HSEsol predicts that Zr2AlN (C2/m) has a calculated band gap of 0.00 eV.
PBEsol+DMFT predicts that HfTa₂MoC₃ (Cm) has a calculated band gap of 0.00 eV.
DFT-PBEsol predicts that La₂TiN₂Te₂ (I4/mmm) has a calculated band gap of 0.00 eV.
DFT-HSE06 gives NbVB(100) (I4/mmm) (slab thickness = 6.6 Å) a calculated band gap of 0.00 eV.
r2SCAN+rVV10 gives NbCoAl(100) (Pnma) (slab thickness = 9.0 Å) a calculated band gap of 0.00 eV.
HSEsol+SOC gives Sc₂PBi(11-20) (P6₃/mmc) (slab thickness = 5.7 Å) a calculated band gap of 0.15 eV.
TASK predicts that a (001) slab of MgHf₄N₅ (~9 Å slab cut parallel to the {100} planes of the cubic parent structure) has a calculated band gap of 0.00 eV.
vdW-DF2 gives GaAl₂PSb₂(100) (Imm2) (slab thickness = 10.5 Å) a calculated band gap of 0.98 eV.
DFT-HSE06 gives a (100) slab of CrP (approx. thickness 9 Å, Mo instead of the outermost Cr) a calculated band gap of 0.00 eV.
revTPSS predicts that BeZn2Hg2Te5 (Pm) has a calculated band gap of 0.60 eV.
HSE03 gives Rh₈Ni(110) (I4/mmm) (slab thickness = 11.3 Å) a calculated band gap of 0.00 eV.
DFT-HSE06 gives the (11-20) surface of RbTlZn2Sb2 (P-3m1) (9.0 Å film) a calculated band gap of 1.11 eV.
HSE06+D3(BJ) predicts that Hf₃TaS₂Se₆ (P2/m) has a calculated band gap of 0.00 eV.
DFT-HSE06 predicts that Be2Mg5ZnS8 (C2) has a calculated band gap of 4.46 eV.
DFT-r2SCAN predicts that Ca3Zn5Ru2O12 (R32) has a calculated band gap of 0.20 eV.
DFT-HSE06 gives Sc₅AgSeS₇ (R3m) a calculated band gap of 2.47 eV.